Simulation summary

crystal, space group, case, method, electron affinity [eV]
R8 Si, R-3, "(11-20) surface, 16.5 Å film, hydrogen-capped", DFT (LDA), 4.26